amorphous InGaZnO4 of low density (4.75 g/cm³), Zn atom (bonded to 4 O at 1.92 to 2.04 Å), defect-free, quenched sample 1 | HSE06 on r2SCAN geometries (remark: such values missed their lab check; a learned potential made the glass) | ⁶⁷Zn C_Q: 23.5 MHz